Computed values

At the r²SCAN+U level, Sr3CoRuO6 in C2/c, monoclinic shows a shear elastic modulus of 58.3 GPa, an elastic modulus of 149 GPa, a Poisson's ratio σ of 0.28, a volumetric mass density of 5.78 g cm⁻³, a bulk modulus of 113 GPa and an A^U of 0.25.